Calculated properties

Formula & Space group & System & Theory & Remark & Substitution energy [eV] \\
\hline
Ga4Au7Y3 & P-1, No. 2 & Hg_Ga (5-fold site), sublattice concentration 1/8 & PET-MAD-S 1.6 (machine-learned potential) & - & 1.0 \\
Sc3In3AlN7 & R3m & Hf substituting for Sc (site 1 of 3), 1 in 9 & r2SCAN+SOC & - & 0.4 \\
In5Al2P7 & P1 & Zn substituting for In (site 2 of 5), 1 in 10 & WC & doubtful: it includes the strain energy of another functional's geometry & 0.6 \\
Y2CS & P63/mmc, No. 194 & As_C, sublattice concentration 1/8 & DFT (LDA) & doubtful: it includes the strain energy of another functional's geometry & -1.8 \\
In3Ni2 & P-3m1, No. 164 & Ta_Ni, sublattice concentration 1/12 & r2SCAN+rVV10 & doubtful & 2.3 \\
Bi2Sr2O2Se3 & C2/m, No. 12 & P_Se (10-fold site), sublattice concentration 1/9 & DFT-HSE06 & doubtful: the cell isn't fully relaxed & 2.3 \\
In4NiPd & Fmmm, No. 69 & Mg_In, sublattice concentration 1/16 & DFT-PBEsol & - & -0.3 \\
BiTi4N2S & P-6m2, No. 187 & Zr_Ti (site 1 of 2), sublattice concentration 1/16 & DFT-PBEsol & - & 0.1 \\
SnSbTe3 & P21/m, No. 11 & P_Sb, sublattice concentration 1/8 & DFT-HSE06 & doubtful: it includes the strain energy of another functional's geometry & 0.8 \\
Sn2Pd3Mg2 & R3m, No. 160 & Cd_Pd (site 2 of 3), sublattice concentration 1/12 & SCAN & doubtful: it includes the strain energy of another functional's geometry & 2.0 \\
Zr3HfSTe7 & P3m1, No. 156 & Ti_Hf, sublattice concentration 1/4 & rev-vdW-DF2 & doubtful: it includes the strain energy of another functional's geometry & 0.5 \\
Zn2HgMgSe4 & Cm, No. 8 & Ga_Hg, sublattice concentration 1/4 & DFT-PBEsol & - & 0.0 \\
RhMg2Sr & R3m, No. 160 & Zn_Mg (site 1 of 2), sublattice concentration 1/16 & DFT-HSE06 & - & -0.3 \\
L12 Pt3Co & - & Cd_Pt, sublattice concentration 1/24 & MACE-MPA-0 (machine-learned potential) & - & 0.1 \\
CoEuGe3 & I4mm, No. 107 & Al_Ge (6-fold site), sublattice concentration 1/15 & DFT-HSE06 & doubtful: it includes the strain energy of another functional's geometry & 0.1 \\
Cu4Pd & P42/m, No. 84 & Zn_Cu (site 2 of 4), sublattice concentration 1/32 & MS1 & doubtful: it includes the strain energy of another functional's geometry & -0.7 \\